Computed values

## Y₅CoZn₄ (P4/mmm)
r2SCAN meta-GGA results
bulk modulus B0: 67 GPa

## Pd₂HfSb (P6₃/mmc)
r2SCAN meta-GGA results
theoretical electronic band gap: 0.00 eV

## Ta₃C₂ (R3̄c)
r2SCAN meta-GGA results
bare Drude plasma energy: 3.95 eV
unscreened plasma energy (minimum over polarisation directions): 3.38 eV
energy of the lowest plasmon mode: 23.38 eV
solar absorptivity of the opaque material: 46 %
fraction of daylight transmitted by a 10-nm-thick film: 19 %
hyperbolic bandwidth: 0.00 eV

## YPd₆Sn (P4/mmm)
r2SCAN meta-GGA results
450 nm reflectance: 56 %
550 nm reflectance: 59 %
633 nm reflectance: 59 %
650 nm reflectance: 59 %

## MgAl₂Te₄ (P4̄2m)
r2SCAN+rVV10 results
electron effective mass: 0.39 m_0

## cubic rubidium nickel fluoride
r2SCAN+U results
stiffness coefficient c11: 152 GPa
stiffness coefficient c12: 51.1 GPa
stiffness coefficient c44: 45.5 GPa

## CsYCo₂Br₈ (C2/m)
HSE06 hybrid DFT results
magnitude of the largest Co magnetic moment within atomic spheres: 2.60 μB

## AgSn (P6₃/mmc)
r2SCAN meta-GGA results
V/N: 23.1 Å3/atom

## Ca₂RuIrO₆ (C2/m), Ru-99 Mossbauer data
r2SCAN meta-GGA results
δIS (Ru, rel. to Ru metal): -0.22 mm/s
Ru quadrupole interaction eQV_zz: 0.91 mm/s
electric field gradient Vzz at Ru: 11.7 ×10²¹ V/m²
(Vxx − Vyy)/Vzz at the Ru site: 0.24

## C₁₉H₂₀O₄ (P1)
HSE06 hybrid DFT results
theoretical minimum vertical gap between the valence and conduction bands: 5.01 eV
theoretical band gap including spin-orbit coupling: 4.98 eV

## Sr₂PtAu₃Ge₄ (P4̄m2)
r2SCAN meta-GGA results
mean atoms-in-molecules (AIM) basin volume for Sr: 18.6 Å^3
mean atoms-in-molecules (AIM) basin volume for Pt: 24.4 Å^3
mean atoms-in-molecules (AIM) basin volume for Au: 25.2 Å^3
mean atoms-in-molecules (AIM) basin volume for Ge: 18.5 Å^3

## Sc3Au4Zn2In2 (P-3m1)
r2SCAN meta-GGA results
DOS at the Fermi level (SOC included): 0.53 per eV per atom

## RuIrSb₆ (C2/m)
r2SCAN+rVV10 results
Ru 4d partial density of states at the Fermi level per eV per Ru atom: 1.23
Ir 5d partial density of states at the Fermi level per eV per Ir atom: 0.29
Sb 5s partial density of states at the Fermi level per eV per Sb atom: 0.014
Sb 5p partial density of states at the Fermi level per eV per Sb atom: 0.53

## NaAc(CN₂)₂ (I422)
r2SCAN meta-GGA results
theoretical SOC-corrected minimum direct gap: 4.13 eV

## Eu₃MgTa₂O₉ (P3̄m1)
r2SCAN meta-GGA results
magnetization: 1.28 T

## Sr(N₃)Br (P2₁/m)
r2SCAN + spin-orbit coupling results
magnitude of the valence-band spin splitting: 0.00 meV
k-linear spin-splitting coefficient of the valence band: 0.00 eV Å
conduction-band spin splitting: 0.00 meV
CB spin-splitting coefficient α: 0.00 eV Å

## CuFe₂(AsO₄)₂(OH)₂ (P1̄)
r2SCAN+U shifted to the HSE06 gap results
zero-frequency electronic refractive index: 1.85
high-frequency dielectric constant ε∞: 3.43
refractive index at 589 nm: 1.89
birefringence Δn at long wavelengths: 0.063
birefringence at 589 nm: 0.072
νd: 29

## CaCo₃As₂ (C2/m)
r2SCAN meta-GGA results
enthalpy of formation: -0.42 eV atom⁻¹

## Cs2Hg2Te2S (C2/m)
HSE06 hybrid DFT results
theoretical electronic band gap: 1.24 eV

## La₂NiSn₃ (Cm)
r2SCAN meta-GGA results
G-modulus: 31.4 GPa
modulus of elasticity: 81.4 GPa
Poisson ratio: 0.30
calculated density: 7.41 g cm⁻³
bulk modulus B: 66.1 GPa
A^U: 0.56

## La₃GdCu₂O₈ (P4mm)
r2SCAN+U results
net magnetic moment μ: 0.00 μB per atom

## Y₃Mg₄Pt₄ (Immm)
r2SCAN meta-GGA results
ε2^inter(3 eV): 7.9
ε2^inter(5 eV): 5.1

## AgPtO₃ (Fd3̄m)
HSE06 hybrid DFT results
theoretical electronic band gap: 0.00 eV

## Ca₂Ir₅InB₂ (P4/mbm)
r2SCAN meta-GGA results
ε2^inter(0.5 eV): 40
ε2^inter(0.75 eV): 19
ε2^inter(1 eV): 21
ε2^inter(1.25 eV): 17
ε2^inter(1.5 eV): 13
ε2^inter(2 eV): 17

## Y₂Si₃ (Cmcm)
r2SCAN meta-GGA results
hyperbolic bandwidth: 0.00 eV
avg. Im ε_inter for λ from 800 to 2500 nm: 43

## MnSeO4·H2O (C2/c)
r2SCAN+U results
highest spin moment in any atom-centred sphere: 4.22 μB
relative energy of the lowest-lying non-altermagnetic spin structure (lowest altermagnet taken as zero): -3.3 meV per magnetic atom

## ScZrPdCu (F4̄3m)
r2SCAN meta-GGA results
volume-normalized absorption cross section of a small nanosphere in water (400–700 nm): 25 μm²/μm³
volume-normalized absorption cross section of a small nanosphere in water (700–1350 nm): 7.1 μm²/μm³

## C₁₃H₁₄N₄O₅ (P1̄)
r2SCAN+rVV10 results
average partial charge on carbon by Bader partitioning: 0.28 e
average partial charge on hydrogen by Bader partitioning: 0.12 e
average partial charge on oxygen by Bader partitioning: -0.67 e
average partial charge on nitrogen by Bader partitioning: -0.52 e

## Ta2NiS6 (C2/m)
r2SCAN+rVV10 results
ε2^inter(0.5 eV): 6.1
ε2^inter(0.75 eV): 8.8
ε2^inter(1 eV): 3.5
ε2^inter(1.25 eV): 3.8
ε2^inter(1.5 eV): 4.4
ε2^inter(2 eV): 6.0

## ZrSnO₄ (C2/c)
r2SCAN meta-GGA results
stiffness coefficient c44: 74.2 GPa
stiffness coefficient c55: 147 GPa
stiffness coefficient c66: 58.7 GPa
stiffness coefficient c15: -6.1 GPa
stiffness coefficient c25: -2.0 GPa
stiffness coefficient c35: -1.9 GPa

## MnPdCu₂ (P4/mmm)
r2SCAN meta-GGA results
Drude plasma frequency: 5.49 eV
Fermi velocity vF (rms): 8.33 ×10⁵ m/s
ρ0 × λ: 14.7 ×10⁻¹⁶ Ω m²
minimum plasma energy ħω_p: 5.36 eV
plasma frequency along the direction where it is highest: 5.56 eV
product of resistivity and electron mean free path along the most favourable axis: 13.6 ×10⁻¹⁶ Ω m²

## Ho₅Bi₃ (Pnma)
r2SCAN+rVV10 results
enthalpy of formation: -0.86 eV atom⁻¹